HSE06 predicts that K3RbSn2As4 (Cm) has a formation enthalpy of -0.48 eV/atom. r²SCAN gives Mg4PtAu3Sb4 (P-43m) a formation enthalpy of -0.59 eV/atom. BEEF-vdW gives Ga3AlPBi2As (Pmm2) a formation enthalpy of -0.11 eV/atom. LDA predicts that YNaSe2 (P-3m1) has a formation enthalpy of -1.71 eV/atom. TM predicts that GaAl4As2P3 (I-4m2) has a formation enthalpy of -0.45 eV/atom. r²SCAN+D3(BJ)-ATM predicts that BaSiTeO6 (P-6c2) has a formation enthalpy of -2.33 eV/atom. optB88-vdW predicts that Sr2Ag2SeTeF2 (P4mm) (remark: doubtful: it includes the strain energy of another functional's geometry) has a formation enthalpy of -2.12 eV/atom. PBEsol gives Ti4B2PSe (P-6m2) a formation enthalpy of -0.93 eV/atom.